Simulation summary

According to LAK with a full core hole on r2SCAN geometries, an O atom (neighbours Ga at 1.88 Å (which has 4 O), Zn at 1.94 Å (4 O), Zn at 1.95 Å (4 O), Ga at 2.32 Å (5 O)) in amorphous Ga-Zn oxide (Ga:Zn = 1:1) (defect-free, quenched sample 5, 1 eV broadening, energy scale calibrated to ZnO's measured peak) (remark: not checked against measurements; a learned potential made the glass) has a maximum cross-section σ$_{max}$ of the 1st of 4 O K-edge absorption peaks of 1.34 Mb, a maximum cross-section σ$_{max}$ of O K-edge absorption peak 2 of 4 of 0.64 Mb, an O K-edge absorption cross section at the 3rd of 4 peaks of 0.54 Mb and a σ$_{abs}$ at the 4th of 4 O K-edge maxima of 0.63 Mb. According to RPBE//rev-vdW-DF2, the reaction Ru(chd)(CO)3* → Ru(cyclo[CH2CHCHCHCHCH])(CO)3* + H* on Ru(10-15) precovered with 11.8 H per nm² (1.69 nm² cell, chd: 1,3-cyclohexadiene) (remark: an adsorbed state may be short-lived; the reactant is unbound in this method, so this means little) has a transition-state energy relative to the adsorbed reactant of 0.96 eV. At the r2SCAN level, the recoil ejection of H from the surface of (2×1)-reconstructed Si$_{0.5}$Ge$_{0.5}$(100) surface with one H bonded to each dimer atom and 3.3 HF per nm² added afterward (H recoil perpendicular to and away from the surface, site 1.79 Å below the outermost atom, 1 H–Ge surface bond, cell area 1.22 nm², 0 K) (remark: Bader's method divides the host's own bonds unreliably) shows an avg. Bader charge (bonded Ge neighbors, pre-kick) of 0.14 e. At the HSE06 on r2SCAN geometries level, an extra Mo atom in amorphous MgSiO3 (charge +1, mean over cells) (remark: not checked against measurements; a learned potential made the glass; an electronic state is unsure) shows an energy barrier to migrate 10 Å from the most stable site of 2.83 eV. At the HSE06 level, an O vacancy with added 2 H near the interface of SiO2 on Si(001) (model 2) (1.4 Å into the a-SiO$_{2}$ from interface 1) (remark: one site in one model; the passivant doesn't stay bonded at the defect; this method missed its lab check) shows an isotropic 29Si hyperfine parameter at the most spin-polarized atom in charge state +1 of -103.2 MHz. At the HSE06 on r2SCAN+rVV10 geometries level, orthorhombic Pbcn (No. 60) HfO$_{2}$ with Mg on 3.12% of the cation sublattice, compensating vacancies on 1.56% of the O sublattice and uncompensated vacancies on another 1.56% of the O sublattice (unstressed, disorder represented by a single Hf$_{31}$MgO$_{62}$ quasirandom cell) (remark: not checked against measurements) shows an E$_{HOMO}$ − E$_{HOMO}$(polar Pca2_1 phase), anion-aligned of -0.16 eV and an E$_{CBM}$ − E$_{CBM}$(polar Pca21 phase), aligned at the anions of -0.28 eV. At the r2SCAN molecular dynamics level, the recoil ejection of N from the surface of copper (110) (clean starting surface, added nitrogen coverage 11.2 nm⁻²) (individual trajectory of nitrogen recoiling perpendicularly outward from the very top of the slab, initial kinetic energy 6.331 eV, 4 N–Cu bonds to the surface, 0 K, 0.72 nm² cell) shows a PE gain (t = 5.9 fs) of 0.93 eV, a PE gain (t = 12.77 fs) of 2.95 eV, a PE gain (t = 20.36 fs) of 4.37 eV, a PE gain (t = 33.13 fs) of 4.90 eV, a PE gain (t = 48.68 fs) of 5.26 eV and a PE gain (t = 65.52 fs) of 5.56 eV. According to HSE06-D3(BJ)//r2SCAN+rVV10, the etch step *InF3 + *O + HF(g) + HF(g) → *InF3-F + *O-H + HF(g) (HF splitting its H-F bond over InF3 and O, with a second HF as the proton's relay) on fluorinated bixbyite In$_{2}$O$_{3}$(111) (F: 10.1 nm⁻²) (at a site with one In that starts bonded to O at 2.09, O at 2.17, O at 2.29, F at 2.11, F at 2.16 and F at 2.24 Å, 1.78 nm² cell) (remark: not checked against measurements; a higher saddle may lie on the way; a lower path may exist; a surface atom is also pulled from its site; the saddle covers only a later part of the step; the saddle covers only part of the step; the surface has many forms, and lower ones may exist) has an activation energy of the reverse reaction starting from the adsorbed products of 0.56 eV. According to r2SCAN+rVV10, the reaction PH3(g) → PH2* + H* (dissociative adsorption; PH2 goes to the Ga atom and H to the As atom) at two bonded surface atoms (bare Ga and bare As) on clean GaAs(110), strained by −3.0% in its plane (1.27 nm² cell) (remark: not checked against measurements) has a precursor-state adsorption energy before reaction (negative = bound) of -0.80 eV and a reaction energy relative to the separated reactants of -0.46 eV. According to rev-vdW-DF2 on r2SCAN+rVV10 geometries, the reaction Si-O + HBr → Si-Br + H-O of one molecule with one Si-O bond in amorphous SiOC (9 at.% C, no H, modeled as Si$_{42}$C$_{10}$O$_{64}$) (at one Si–O–Si linkage of 92°, 1.65 Å breaking bond selected for a low-energy saddle point, target Si bonded to 3 O and 1 C, leaving O to 2 Si) (remark: barely checked against measurements; the glass is a bond-switching model; probably about 0.2 eV too low, to judge by coupled cluster on molecules; the highest of 2 saddles) has a ΔE‡ (relative to the separated gas molecule and glass) of -0.01 eV and a barrier to reaction from the molecule's energetically most favourable state beside the bond of 0.49 eV. According to binary-encounter-Bethe (BEB) theory on G0W0 levels//ωB97X-D3(BJ), gaseous SeH(OMe) (name: hydrido(methoxo)selenium) (remark: not checked against measurements) has an electron kinetic energy at the ionisation cross-section peak (E$_{peak}$) of 72 eV. At the PBEsol on HSE06 geometries level, Mn on Ga's site next to Sc on Ga's site in wurtzite GaN (P63mc) (charge +2, spin 1, about Cs symmetry, nucleus: Sc with 4 N at 2.04 to 2.14 Å, part of the defect, 3.18 Å from the atom with the most spin) (remark: not checked against measurements) shows a C$_{Q}$(⁴⁵Sc) of -10.9 MHz. According to r2SCAN, vacancy-assisted gallium migration in MoP (P$\bar{6}$m2, no. 187) (substituting for Mo, as a complex with a vacant Mo site) (remark: not checked against measurements; a structure wasn't relaxed in its final electronic state; activation energies built on it missed their lab check) has a migration barrier within the (001) plane of 3.82 eV, an upper bound on the migration barrier for three-dimensional diffusion of 5.07 eV and a highest transition-state energy among the impurity hops, referenced to the ground-state impurity–vacancy complex of 3.82 eV. According to ωB97X-D3(BJ), the transition state of the gas-phase ligand exchange TiBr4 + Ga(CH3)3 → Ti(CH3)Br3 + Ga(CH3)2Br (singlet path, step 1 of 2) has an interatomic distance R(Ti-Br) for the bond cleaved during the reaction of 2.56 angstrom, a Ti-Br MBO (bond broken on reaction) of 0.76, an interatomic distance R(Ga-C) for the bond cleaved during the reaction of 2.01 angstrom, a Ga-C MBO (bond broken on reaction) of 0.82, a r(Ti–C) for the bond made in the reaction of 2.66 angstrom and a MBO of the Ti–C bond that forms in the reaction of 0.32. According to LC-ωPBE-D3(BJ)/SMD//B3LYP-D4, water attack on cluster-modeled SiO$_{2}$ (Si(OH)$_{2}$F-OSi(OH)$_{3}$) with Si-O bond rupture in aqueous solution (in neat water with 6 additional explicit waters, associative route) (remark: this method missed its lab check; in ωB97M-V/SMD it lies below a neighboring minimum, so is no barrier from that side) has a Gibbs free energy of the second transition state (H transfer) relative to the separated reactants at 25 °C of 27.8 kJ/mol and a Gibbs free energy of the fourth transition state (Si-O bond cleavage) relative to the separated reactants at 25 °C of 40.0 kJ/mol. According to r2SCAN on HSE06 geometries, a S$_\text{Ge}$-Si$_\text{Ge}$ pair in Ge-I (at the measured lattice, charge +1, spin 1/2, about Cs symmetry, nucleus: Ge with 3 Ge at 2.42 Å, with the most spin) (remark: the isotropic part lacks core polarization) has an isotropic ⁷³Ge hyperfine constant of -158 MHz and a b(⁷³Ge) (hyperfine tensor with A∥ = a + 2b) of -23.3 MHz.